compound; symmetry; system; method; remark; top zone-centre optical mode [cm⁻¹]
cubic LiCd; Fd-3m; fixed LiAl cell; PBEsol; without LO-TO splitting; 392